{"compound": "hexagonal Yb", "space_group": "P63/mmc", "method": "PET-OMat-S (machine-learned potential)", "energy relative to bcc [meV atom⁻¹]": -127.9}
{"compound": "Cu", "space_group": "Fm-3m", "method": "MACE-MPA-0 (machine-learned potential)", "energy relative to bcc [meV atom⁻¹]": -35.49}
{"compound": "fcc Zr", "method": "MACE-MPA-0 (machine-learned potential)", "energy relative to bcc [meV atom⁻¹]": -54.14}
{"compound": "face-centered cubic K", "method": "TPSS", "remark": "doubtful: it includes the strain energy of another functional's geometry", "energy relative to bcc [meV atom⁻¹]": 1.66}
{"compound": "monoclinic Na", "space_group": "C2/m", "method": "MACE-MPA-0 (machine-learned potential)", "energy relative to bcc [meV atom⁻¹]": -1.61}
{"compound": "face-centered cubic Li", "method": "MACE-MPA-0 (machine-learned potential)", "energy relative to bcc [meV atom⁻¹]": 5.62}
{"compound": "Mo", "space_group": "Fm-3m", "method": "PBE", "remark": "doubtful: it includes the strain energy of another functional's geometry", "energy relative to bcc [meV atom⁻¹]": 430.2}
{"compound": "hcp Ta", "space_group": "P63/mmc", "method": "optB88-vdW", "remark": "doubtful: it includes the strain energy of another functional's geometry", "energy relative to bcc [meV atom⁻¹]": 273.0}